{"compound": "Ti₅Cu", "space_group": "Cmmm, no. 65", "method": "DFT-PBEsol", "frequency of the lowest Γ-point optical mode (negative values denote imaginary frequencies) [cm⁻¹]": -65.91}
{"compound": "CdAlNO", "space_group": "Pmc2₁, no. 26", "system": "using the ZnAlNO cell parameters", "method": "DD-RSH-CAM", "theoretical bandgap energy [eV]": 3.33}
{"compound": "Mg₃MoW₂Rh₆", "space_group": "Cmmm, no. 65", "method": "hybrid DFT (HSE06)", "mean density of states in a window of roughly ±0.4 eV centred on EF [states/eV per atom]": 0.457, "highest Γ-point phonon frequency of the simulation cell [cm⁻¹]": 342.2, "mixing enthalpy with respect to P4/mmm MgWRh₂ and P4/mmm MgMoRh₂ [meV atom⁻¹]": -4.880}
{"compound": "FeSi-type PtAl", "method": "rVV10", "remark": "doubtful: it includes the strain energy of another functional's geometry", "E_f [eV atom⁻¹]": -0.97, "expt.": "formation enthalpy = -47.95 kcal/mol (298 K)"}